Calculated properties

With r²SCAN+U, we obtain for FeCuF<sub>5</sub> (P-1, No. 2) a ratio of bulk to shear moduli (K/G) of 1.46, a longitudinal elastic wave velocity (v<sub>l</sub>) of 4.55 km s⁻¹, a transverse speed of sound of 2.72 km s⁻¹, an average sound speed v<sub>avg</sub> of 3.01 km s⁻¹, a Debye temperature of 382 K and a κ<sub>min</sub> of 1.0 W/(m K).